Calculated properties

At the HISS level, Zr₄CN₃ in Pmmm, No. 47 shows an atomic volume of 12.1 A^3/atom.
According to PBEsol, TiNb₄AlC₂ in P6̄m2, No. 187 has a formation enthalpy of -0.45 eV per atom.